Task: estimate the r2SCAN+rVV10 result for an N atom (in C8H25N4Sn; bonded to 2 C and Sn; accepting an H bond from O) of reacted Sn(NMe2)4 (turned into C8H25N4Sn (with H from the slab, on Hf and O)) on hydroxylated monoclinic HfO2 (001) facet with 7.6 μ-OH groups per nm² (areal coverage of 0.95 per square nanometer) (remark: other products may be lower).
Answer: smallest bond length d(N–C) 1.45 angstrom, max. N-C bond distance 1.46 angstrom, interatomic distance between bonded N and Sn atoms 2.10 angstrom, H-bond distance as acceptor, measured to the H on the donor O 1.95 angstrom and height h above the top non-H atom of the adsorbate-free slab 2.5 angstrom

Task: estimate the LC-ωPBE-D3(BJ)/SMD//B3LYP-D4 result for the Si–Ge bond oxidation reaction between SiH(GeH3)(OH)-GeH3 (cluster representation of SiGe) and the aqueous H2O2/NH3 system (stepwise oxidation mechanism, with 3 additional explicit waters, etchant as a preformed complex at 1 M) (remark: this method missed its lab check; ωB97M-V's barriers for Ge and SiGe are far above those from measured etch rates).
Answer: Gibbs free energy barrier at 25 °C (largest rise from the reactants or any preceding minimum) 67.6 kJ mol⁻¹ and log10(k_Eyring/s⁻¹) per bond at 25 °C with 1 mol/L pre-associated etchant 1.0

Task: estimate the rev-vdW-DF2 result for the reaction Cu(P(CH3)3)Cp(g) + 25/4 O2(g) → Cu(s) + P(CH3)3(g) + 5 CO2(g) + 5/2 H2O(g) (remark: this method missed its lab check, putting depositions too far uphill).
Answer: reaction energy from total electronic energies -26.76 eV, Gibbs free energy of reaction at 200 °C and 1 bar partial pressure of each gas -27.19 eV, Gibbs free energy of reaction at 300 °C and 1 bar partial pressure of each gas -27.31 eV and Gibbs free energy of reaction at 400 °C and 1 bar partial pressure of each gas -27.44 eV

Q: What does HSE06 give for the complex formed by carbon-site chlorine and silicon-site vanadium in 4H-SiC (on the quasi-cubic site of C and the quasi-cubic site of Si, net spin 1 μB at charge +3 and 2 μB at charge +2) (remark: from an extrapolated curve; such barriers missed their lab check, and real ones can be far lower)?
A: The classical h⁺ capture barrier (CCD curve crossing, q_initial = +2) is 0.01 eV.

Q: What does r2SCAN-D4//ωB97X-D3(BJ) give for the reactant complex of the gas-phase protolysis TaH3Cp2 + HI → TaH2Cp2I + H2 (singlet spin state) (remark: not checked against measurements)?
A: The enthalpy relative to the separated reactants at 298 K is -34.5 kJ mol⁻¹.

Task: estimate the HSE06 result for a Ga vacancy near the HfO2/GaN(0001) interface (GaN side of interface 1, the Ga-face (0001) of GaN facing HfO2, 3.5 Å in, 4 N neighbours) (remark: one site in one model; the defect moves or rebonds away from this site; includes a wider rearrangement of the stack; this method missed its lab check; includes rebonding).
Answer: ΔQ (+2/-2) 25.7 amu^½ Å

Q: What does HSE06 on r2SCAN geometries give for an In atom (bonded to 6 O; 3.95 Å from the defect) at an O vacancy with one H 2.6 Å away (charge -1; as H on metal; the missing O was bonded to 2 In and 1 Ga; the metals nearest to the vacant site are In at 1.4 Å, In at 1.9 Å, Ga at 2.2 Å, In at 3.4 Å and In at 3.4 Å) in amorphous In-Ga oxide (In:Ga = 2:1) (remark: such values missed their lab check, which had only other elements; a learned potential made the glass; metals trap two of the electrons, and in HSE06 such forms are almost never as stable as charge +1; the sign means little, as η is near 1)?
A: The C_Q(¹¹⁵In) is 194 MHz.

Q: What does HSE06 at r2SCAN's lattice give for the nitrogen–hydrogen complex (N_O–H_i) in tetragonal GeO2 (charge +1, Cs symmetry, local vibrational mode: the 2nd highest of 3, a bend or wag of H across its bond to O)?
A: The harm. freq. is 1271 1/cm.